{"formula": "ZrO2 + 6.25 at.% In (cation basis), orthorhombic Pbca, antipolar, with 1.56% of O sites empty to balance the dopant charge", "case": "coherent with the (111) plane of the polar phase at -2% biaxial strain, in its own most stable orientation, one SQS supercell (Zr30In2O63)", "xc": "r2SCAN+rVV10", "effective coordination number of In": 6.3, "mean bond length of In [Å]": 2.172, "effective coordination number of Zr": 6.7, "mean bond length of Zr [Å]": 2.134, "effective coordination number of O": 3.4, "mean bond length of O [Å]": 2.134}